{"formula": "a shorted capacitor of wurtzite AlN (0001) between Re(0001) electrodes", "case": "8 cation planes thick, hcp Re strained to fit the film, abrupt single-domain model", "xc": "r²SCAN+rVV10", "remark": "not checked against measurements", "lowest eigenvalue of the in-plane strain tensor of the electrode matched to the film (tension positive) [%]": -2.6, "maximum principal strain of the electrode matched to the film (tensile positive) [%]": -2.6}
{"formula": "hydroxylated monoclinic HfO2(001), with 7.6 bridging OH per nm²", "case": "etch step *Hf + *OH + HF(g) → *Hf-F + H2O(g) (HF turning OH into H2O), 1.06 nm² surface cell", "xc": "HSE06-D3(BJ)//r²SCAN+rVV10", "remark": "not checked against measurements", "binding energy of the reactant on the surface before reaction (negative if bound) [eV]": -0.64, "reaction energy from the separated reactants to the separated products [eV]": -0.19, "minimum ΔE_rxn over the sites sampled (separated reactants → separated products) [eV]": -0.40, "reaction energy before product desorption, relative to the separated reactants [eV]": -0.79}
{"formula": "Ni vacancy on Ni-terminated δ-Ni2Si(100)", "case": "most stable bulk-truncated termination", "xc": "DFT-PBEsol", "remark": "the same calculation in r2SCAN missed its lab check on pure metals' adatoms", "migration energy along [010] [eV]": 1.10}
{"formula": "oxidative addition reaction [Ir(cod)(acac)] + Si2H6 → [Ir(SiH3)2(cod)(acac)] in the gas phase", "case": "acac: acetylacetonate, cod: 1,5-cyclooctadiene", "xc": "r²SCAN-D4//ωB97X-D3(BJ)", "remark": "the same calculation in ωB97M-V missed its lab check on transition metals' reaction enthalpies", "ΔrH(298 K) [kJ mol⁻¹]": -73.4}